First-principles data

Compound & Symmetry & Method & Result \\
\hline
AgMgGaSe₃ & Cm, #8 & DD-r2SCANH with spin-orbit coupling & computed bandgap energy 1.67 eV \\
ZnBeTe₂ & P4̄m2, #115 & r2SCAN+rVV10 & net spin moment 0.00 Bohr magnetons per atom \\
NiPt₁₅Se₁₆ & Fmmm, #69 & r²SCAN & crystallographic density D_x 10.28 g/cm³; energy above the convex hull of competing phases 26 meV/atom; cohesive energy per atom 4.44 eV per atom \\
Lu₁₂Ta₃ReO₂₈ & C2, #5 & r²SCAN & ΔH_f -3.54 eV per atom \\